We ran r2SCAN on an O atom (bonded to 1 In and 3 Ga; 2.77 Å from the defect) at an O vacancy holding one H (charge +1; as H on metal; the missing O was bonded to 2 Ga and 1 Zn; nearest metals Ga at 1.9 Å, Zn at 1.9 Å, Ga at 2.4 Å, Ga at 2.4 Å and Ga at 3.4 Å) in amorphous In-Ga-Zn oxide (In:Ga:Zn = 2:1:1) (remark: not checked against measurements; a learned potential made the glass; without the cell's charged background, about 0.2 eV higher per unit of positive charge; with the core hole its sign may differ) and found that its initial-state O 1s binding-energy shift (relative to its element's mean in the defect-free film) is 0.16 eV and its initial-state O 1s binding-energy shift (relative to the same atom without the defect) is 0.13 eV.